* Cu2BeSiTe4(110) slab (space group Pmn2_1, orthorhombic): r2SCAN+rVV10 surface energy 0.39 J/m2
* GdMgSn(114) slab (space group I4/mmm, tetragonal): r²SCAN surface energy 1.01 J/m2
* CaLaN3 (space group Cm), (20-1) surface: r²SCAN surface energy 0.94 J/m2
* L21 Fe2TaAl(110) slab, no spin: r²SCAN surface energy 3.25 J/m2
* Sr4Hf3O10(100) slab (space group I4/mmm, tetragonal): r²SCAN surface energy 1.17 J/m2
* TaNb2O6 (space group P-421m), (101) surface: r²SCAN surface energy 1.37 J/m2
* Na14Cd3Sb4O20 (space group P1), (1-10) surface: r²SCAN (remark: may be polar) surface energy 0.76 J/m2
* Ti4Al2ON(01-11) slab (space group P-3m1, trigonal): r²SCAN surface energy 1.92 J/m2
* Zn8Ti12N9 (space group P-1), (001) surface: r²SCAN surface energy 0.49 J/m2
* BaAu3Ga4(201) slab (space group P4/mmm, tetragonal): r²SCAN surface energy 0.76 J/m2
* FeVW6Se16(100) slab (space group Amm2, orthorhombic): r²SCAN surface energy 0.04 J/m2
* calcium metaborate-I(001) slab: r2SCAN+rVV10 surface energy 0.58 J/m2
* Cu2Ga(10-11) slab (space group P-62m, hexagonal): r²SCAN surface energy 1.07 J/m2
* ordered In0.5Ga1.5GeS(110) slab (space group P222_1, orthorhombic): r²SCAN surface energy 0.60 J/m2
* SiTe2 (silicon ditelluride) (space group I4_1/a, tetragonal), (001) slab: r2SCAN+rVV10 (remark: perhaps lowered by a distortion) surface energy 0.22 J/m2
* TiPd7I(001) slab (space group P-1, triclinic): r2SCAN+rVV10 surface energy 0.24 J/m2
* Au4HgSb12(310) slab (space group Im-3, cubic): r²SCAN surface energy 0.37 J/m2
* Li2Ag8Pb5Mg5S20(120) slab (space group I-4, tetragonal): r2SCAN+rVV10 surface energy 0.54 J/m2
* Mg6V11TcO36 (space group Cm), (100) surface: r²SCAN surface energy 0.62 J/m2
* Ti2PSe2(0001) slab (space group P6_3/mmc, hexagonal): r²SCAN surface energy 0.05 J/m2
* MoTe(52-70) slab (space group P6_3/m, hexagonal): r²SCAN surface energy 0.01 J/m2
* Cs2BaSiO4 (space group P21/c), (001) surface: r²SCAN surface energy 0.40 J/m2
* ordered GaSb0.75As0.25(10-10) slab (space group P3m1, trigonal): r2SCAN+rVV10 surface energy 0.58 J/m2
* NaSr6O6F(-112) slab (space group P1, triclinic): GGA-PBEsol surface energy 0.54 J/m2